Computed values

crystal & method & result \\
\hline
a Σ5(310) grain boundary in Cu with C in hole 3 & r²SCAN & energy of segregation per defect -0.876 eV; interfacial energy of the grain boundary 0.274 J/m²; grain boundary excess volume 0.516 Å; specific GB resistivity γ 0.689 fΩ m² \\
chemisorbed O on 1 ML Rh/Ru(0001) after dosing 100 L of O$_{2}$ at 300 K & r²SCAN (VASP) & E$_{ad}$ of the most recently adsorbed O atoms -1.77 eV; mean ΔE$_{ads}$ per adsorbed O atom -1.90 eV \\
(10$\bar{1}$5) GB in Ru with S occupying interstitial site 3 and O substituting for Ru at the expanded site & HSE06 (VASP, on a learned potential's structure, coarse mesh) & energy of segregation per defect -1.43 eV \\
a-Ti$_{0.50}$(Si,Ge)0.50/Si$_{0.5}$Ge$_{0.5}$ junction with Si replaced by P at site 1 of the amorphous layer (neighbors: 3 Ti + 3 Si, sample 14) & a tunnelling model on HSE06+SOC & log10 of the specific contact resistivity in Ω·cm² -8.91 \\